DFT results

crystal  system  theory  remark  +1/0 transition energy with respect to the valence-band top of monoclinic HfO2 [eV]
interstitial hydrogen close to the interface of m-HfO2(001) with amorphous SiO2  3.2 Å into the amorphous SiO2 from interface 2, bonded to 1 O at charge +1, bonded to 1 Si at charge -1  DFT-r2SCAN  one site in one model; one charge is only metastable; its depth differs with its charge; the same calculation in HSE06 missed its lab check  5.11